{"compound": "Zr4HfCa4Ge7O28", "space_group": "P1, #1", "system": "NSP calculation", "method": "r2SCAN", "formation energy [eV/atom]": -2.79}
{"compound": "zinc tantalum niobium oxide Zn32Ta15NbO72", "space_group": "P3, #143", "method": "r2SCAN", "formation energy [eV/atom]": -2.29}
{"compound": "tin molybdenum telluride Sn15MoTe16", "space_group": "Im-3m, #229", "method": "r2SCAN+rVV10", "formation energy [eV/atom]": -0.22}
{"compound": "copper cadmium aluminum telluride CuCd2AlTe4", "space_group": "I-42m, #121", "method": "r2SCAN+rVV10", "formation energy [eV/atom]": -0.45}